First-principles data

rev-vdW-DF2 gives adsorbed SiH3Cl on clean NiAl(110) (molecular adsorption, coverage 1.08 nm⁻²) (remark: the same calculation in r2SCAN+rVV10 missed its lab check; partly dissociated, with a bond stretched by over 18%; at best metastable, as a reacted form is lower in r2SCAN+rVV10) an adsorption energy (negative if bound) of -1.02 eV.
r2SCAN predicts that an In atom (neighbours O at 2.08, 2.12, 2.19, 2.28, 2.37 and 2.37 Å; nearest metal Zn at 3.13 Å; 2.61 Å from the defect) at interstitial H (charge +1; as a hydroxyl; nearest metals In at 2.6 Å, In at 2.6 Å, Zn at 2.8 Å, In at 2.8 Å and Zn at 3.0 Å) in low-density a-InGaZnO4 (ρ = 4.75 g/cm³) (remark: not checked against measurements; a learned potential made the glass; without the cell's charged background, about 0.2 eV higher per unit of positive charge; with the core hole its sign may differ) has an initial-state In 1s binding-energy shift (relative to its element's mean in the defect-free film) of 0.56 eV and an initial-state In 1s binding-energy shift (relative to the same atom without the defect) of 0.36 eV.
optB88-vdW//r2SCAN+rVV10 gives the reaction Ru(tmm)(CO)3 → Ru(tmm)(CO)2* + CO (Ru(tmm)(CO)3 = tricarbonyl(trimethylenemethane)ruthenium) at a full inhibitor layer of 3-hexyne (bound by hexyne + H* → C6H11*; 2.7 per nm²) on amorphous MoO3 with 4.1 × 10¹⁴ OH/cm² (model of Mo native oxide) (1.46 nm² supercell) (remark: not checked against measurements; one patch of a glass that a learned potential made) a reaction energy (from the separated reactants to the adsorbed products) of 0.91 eV and a reaction energy (from the separated reactants to the separated products) of 1.08 eV.
a collision-limit estimate on ωB97M(2)//PBE0-D3(BJ) gives the gas-phase reaction Ru(acac)2(CO)2 → Ru(acac)(CO)2 + acac (acac: acetylacetonato) (remark: not checked against measurements) a log10 of an upper bound on the high-pressure rate constant in s⁻¹ (200 °C) of -15.2, a log10 of an upper bound on the high-pressure rate constant in s⁻¹ (300 °C) of -8.7 and a log10 of an upper bound on the high-pressure rate constant in s⁻¹ (400 °C) of -4.2.
transition-state theory on rev-vdW-DF2//r2SCAN+rVV10 gives HfCl4 adsorbed on a full inhibitor layer of benzotriazole (bound by benzotriazole → C6H5N3*; 1.9 per nm²) on clean Ru(0001) (1.57 nm² supercell) (remark: not checked against measurements; with estimated vibrations) a Arrhenius activation energy of molecular desorption (250 °C) of 2.16 eV, a log10 of the rate constant of molecular desorption in s⁻¹ (150 °C) of -8.1, a log10 of the rate constant of molecular desorption in s⁻¹ (250 °C) of -3.2 and a log10 of the rate constant of molecular desorption in s⁻¹ (350 °C) of 0.1.
harmonic transition-state theory on optB88-vdW//rev-vdW-DF2 gives the reaction Al(CH3CH(CH2)CH3)Cl* → AlCl* + CH3CH(CH2)CH3* on Al-terminated θ-CuAl2(001) (remark: the same calculation in rev-vdW-DF2 missed its lab check on barriers) a log10 of the forward rate constant in s⁻¹ (200 °C) of 6.4, a log10 of the forward rate constant in s⁻¹ (300 °C) of 7.5, a log10 of the forward rate constant in s⁻¹ (400 °C) of 8.3 and a log10 of the backward rate constant in s⁻¹ (300 °C, per site at unit coverages) of 10.8.
G0W0 from r2SCAN + r2SCAN+rVV10 relaxation energies gives an antimony substitutional on tungsten (SbW) in 2H-WSe2 [P63/mmc, no. 194] (remark: not converged with the cell's size; not checked against measurements) a transition level above valence band (0/-1) of 0.56 eV.
one-shot HSE06 on r2SCAN+rVV10 orbitals and geometries predicts that an unsupported (100) nanosheet comprising 6 cationic layers of orthorhombic Pbcn-HfO2 (indices in the a, b, c = 4.9, 5.7, 5.2 Å setting, adsorbate-free) (remark: not checked against measurements; the k-mesh can miss a band edge) has an electron affinity (from the bulk band edge, mean of both faces) of 2.28 eV.
transition-state theory on r2SCAN+rVV10 predicts that SiHCl3 adsorbed on dehydrated surface of amorphous SiO2 bearing strained, exposed Si centers and 1.4 free OH groups per square nanometer (10 Pa gas pressure, 1.45 nm² cell) (remark: not checked against measurements; one patch of a glass that a learned potential made; the slab has a lower form) has a log10 of the equilibrium fractional coverage by the intact molecule, ignoring reactions (250 °C) of -7.3.
ωB97M-V/SMD//B3LYP-D4 gives the first intermediate in the aqueous cleavage of the Ga-O bond of [Ga(OH)3-OSi(OH)3]⁻ (a cluster model of a silicate of Ga) by H2O2 (keeping its O-O bond) (3 further explicit waters, etchant at 1 mol/L, a path on which the metal first binds the new group; at this point: with the bond whole and a new group other than water on the metal) a Ga-O Wiberg bond order (bond to the leaving group) of 0.61, an intrinsic atomic orbital charge on the central Ga of 1.34 e and an intrinsic atomic orbital charge on the leaving O of -1.03 e.
binary-encounter-Bethe (BEB) theory on Hartree-Fock orbitals with an ωB97M-V threshold gives gaseous SiOCl (name: chlorooxosilicon) (remark: not checked against measurements) an electron energy at the peak of the ionization cross section of 76 eV.
optB88-vdW//rev-vdW-DF2 predicts that the dissociation of BN(C(CH3)(NCH3))(CH3)* into Me-amd* and B* on the Ir(111) surface (Me-amd: N,N'-dimethylacetamidinate) (remark: the same calculation in rev-vdW-DF2 missed its lab check) has an activation barrier from the adsorbed reactant of 1.49 eV.
HSE06 on r2SCAN geometries gives an H atom (of a hydroxyl; nearest O at 0.973 and 1.97 Å; its O has Ga at 1.92 Å (which has 5 O), Ga at 2.04 Å (5 O)) at interstitial H (charge +1; as a hydroxyl; nearest metals Ga at 2.4 Å, Ga at 2.4 Å, Ga at 2.7 Å, Ga at 2.8 Å and Ga at 3.0 Å) in amorphous ternary oxide containing indium and gallium in a mole ratio of 1 to 2 (remark: such values missed their lab check, which had only other elements; a learned potential made the glass; includes a lasting rearrangement of the glass) a quadrupole coupling C_Q of ²H of 0.269 MHz and a field-gradient asymmetry η of 0.05.
LDA gives polar orthorhombic (Pca21) ZrO2 with La on 6.25% of the cation sites, Ge on 3.12% of the cation sites and compensating vacancies on 1.56% of the O sites (stress-free, one quasi-random Zr29La2GeO63 cell, single domain, axis 1 the long one and 3 along the polarization as counted from fluorite) (remark: not checked against measurements) an elastic constant C11 of 345 GPa, an elastic constant C22 of 381 GPa, an elastic constant C33 of 381 GPa, an elastic constant C23 of 139 GPa, an elastic constant C13 of 128 GPa and an elastic constant C12 of 146 GPa.
r2SCAN+rVV10 gives the etch step (*N)2SiF2 + MeOH(g) → (*N)SiF2(OCH3) + *NH (MeOH breaking the Si-N back bond; once the site has reacted with 1 HF; the site also has a dative bond to *NH2) on β-Si3N4(0001) with surface group densities of 6.0 nm⁻² for NH2 and 6.0 nm⁻² for NH (1.50 nm² surface cell) (remark: charges from the smooth valence density) a total Bader charge of the atoms that came from the gas (at the transition state) of -0.09 e.
r2SCAN predicts that an O atom (neighbours Zn at 1.93 Å (which has 3 O), Zn at 1.96 Å (4 O), Zn at 1.98 Å (4 O), In at 2.35 Å (6 O); 2.64 Å from the defect) at interstitial H (charge 0; as H on metal; nearest metals Zn at 1.8 Å, Zn at 1.8 Å, In at 3.0 Å, In at 3.1 Å and Zn at 3.2 Å) in amorphous ternary oxide containing indium and zinc in a mole ratio of 1 to 2 (remark: a learned potential made the glass; the structure isn't a minimum in HSE06; this form is never the stable one in HSE06) has a net s spin on the atom (in its PAW sphere) of 0.002 electrons and a net p spin on the atom (in its PAW sphere) of 0.079 electrons.
RPBE//rev-vdW-DF2 gives the elementary step CH2CH* → C2H2* + H* at the Ni/Si-terminated (111) surface of NiSi (remark: not checked against measurements) a reaction energy (each species adsorbed separately) of 0.23 eV.
r2SCAN predicts that zirconium antisite on the silicon site paired with silicon interstitial in ZrSi2 [Cmcm, no. 63] (minimum-energy arrangement from the configurations searched) has a relaxation volume (96-site supercell) of 26.6 Å³, a Bader charge of the antisite Zr atom of 0.92 e and a Bader charge of the interstitial Si atom of -0.46 e.
rev-vdW-DF2 predicts that the reaction AlHBr2* → AlHBr* + Br* on Al/Sc-terminated Al3Sc(111) (remark: this method missed its lab check; the saddle has no imaginary mode on a rigid slab; the saddle is mainly another motion than the bond's breaking) has an activation barrier from the adsorbed reactant of 0.08 eV and an energy of the transition state relative to the gas-phase reactant of -1.84 eV.
r2SCAN ΔSCF on r2SCAN+rVV10 geometries predicts that a C atom (in C5H13AlO; bonded to 3 H and C; one of 2 alike) of reacted AlMe2(OiPr) (turned into C5H13AlFO (with F from the slab, on Si)) on fluorine-passivated Si(100)-2×1 surface with a single F on every dimer atom (areal coverage of 0.85 per square nanometer) (remark: its lab check passed, but had no case like this; other products may be lower) has a core-level C 1s binding energy (from the vacuum level of the adsorbate-free surface, calibrated to one measured line) of 290.79 eV.
r2SCAN gives nitrogen at an interstitial site (N_i) in Al2Au [Fm-3m, no. 225] a relaxation volume (192-site supercell) of 8.6 Å³, a distance from the defect atom to the nearest Al atom of 1.99 Å and a Bader charge of the N defect atom of -2.36 e.
scalar-relativistic r2SCAN predicts that a single gas-phase pair of neutral Mg and Fe atoms (most stable electronic state found, plus sign indicates excess positive charge on the Fe side) has a dipole moment (0.15 Å apart) of -1.38 D, a dipole moment (0.2 Å apart) of -0.99 D, a dipole moment (0.25 Å apart) of -0.91 D, a dipole moment (0.3 Å apart) of 3.82 D, a dipole moment (0.35 Å apart) of 4.26 D and a dipole moment (0.4 Å apart) of 3.53 D.
HSE06 gives a titanium substitutional on silicon (TiSi) in Si2N2O [Cmc21, no. 36] (charge -1, spin 1/2, about C1 symmetry, nucleus: N with 2 Si at 1.67 Å and 1 Ti at 1.97 Å, 1.97 Å from the atom with the most spin) a principal ¹⁴N hyperfine value (smallest in size) of -3.48 MHz, a principal ¹⁴N hyperfine value (middle in size) of -5.44 MHz, a principal ¹⁴N hyperfine value (largest in size) of -6.88 MHz and a core-polarization part of the isotropic ¹⁴N hyperfine coupling of 0.16 MHz.
scalar-relativistic Hartree-Fock gives a single gas-phase pair of neutral Cr and Os atoms (most stable electronic state found within the spin-unrestricted approach) (remark: unlike r2SCAN's) a net number of unpaired spins (0.45 Å apart) of 4.
ωB97X-D3(BJ) gives gaseous GaCl3(CO)⁺ (doublet, cation of: carbonyltrichlorogallium) a Hirshfeld charge on the Ga atom of 0.55 e, a least positive Hirshfeld charge on one Cl atom of -0.06 e, a most positive Hirshfeld charge on one Cl atom of 0.10 e, a Hirshfeld charge on the carbonyl ligand of 0.31 e, a Hirshfeld spin population on the Ga atom of 0.01 and a lowest Hirshfeld spin population on one Cl atom of 0.00.
ωB97M-V//ωB97X-D3(BJ) gives the electron-attachment-induced fragmentation of vapor-phase Si(SiCl3)Cl into Si(SiCl3)⁻ and neutral Cl (remark: not checked against measurements) a thermochemical threshold energy at 0 K of 1.93 eV.
r2SCAN gives wurtzite GaN with La on 8.33% of the cation sites ((0001) film at -1% biaxial strain, one quasi-random Ga44La4N48 cell) (remark: not checked against measurements) a longitudinal sound speed along c at open circuit of 7.50 km/s.
r2SCAN + Boltzmann transport predicts that RuO2-capped hcp Ru(0001) with a thin, melt-quenched cap (layer atom density 41 per nm², sample mean (N = 2), simulation cell area 101 Å²) (remark: this method missed its lab check; a learned potential made the layer) has a diffuseness 1 - p of electron scattering (share of drift momentum lost, 0 if specular) of 0.694 and an added resistivity times thickness per surface of a thick film of 4.96 μΩ cm nm.
harmonic transition-state theory on optB88-vdW//rev-vdW-DF2 gives decomposition of adsorbed Ti(NH2)I to adsorbed TiI and adsorbed NH2 on N/Ti-terminated TiN(100) (remark: the same calculation in rev-vdW-DF2 missed its lab check on barriers) a log10 of the forward rate constant in s⁻¹ (200 °C) of -8.0, a log10 of the forward rate constant in s⁻¹ (300 °C) of -4.4, a log10 of the forward rate constant in s⁻¹ (400 °C) of -1.8 and a log10 of the backward rate constant in s⁻¹ (300 °C, per site at unit coverages) of 10.7.
RPA+rSE@PBEsol//r2SCAN+rVV10 gives HfCl4 adsorbate on a bare hexagonal La2O3(0001) slab (molecular adsorption, coverage 0.83 nm⁻²) (remark: not checked against measurements) an adsorption energy (negative if bound) of -2.68 eV.
rev-vdW-DF2 gives the band of the bend of CH bonded to two C and Hf (mixed with the bend of OH bonded to two Al; the 6th highest in wavenumber of 8 such; one mode per cell) at the reacting site after the step O-H* + Hf(MeCp)2Me(OMe) → O-Hf(MeCp)2(OMe)* + CH4 on hydroxylated α-Al2O3(0001) slab bearing 15.3 bridging OH per square nanometer of surface (cell area 1.4 nm²) (remark: such values missed their lab check in r2SCAN+rVV10; the product may have lower forms) a harmonic wavenumber of 872 cm-1.
ωB97X-D3(BJ) gives gaseous Zr(MeCp) (name: (methylcyclopentadienyl)zirconium) (remark: a ground state's spin is unsure) a Hirshfeld charge on the Zr atom of 0.15 e, a Hirshfeld charge on the methylcyclopentadienyl ligand of -0.14 e, a Hirshfeld spin population on the Zr atom of 2.59 and a Hirshfeld spin population on the methylcyclopentadienyl ligand of 0.41.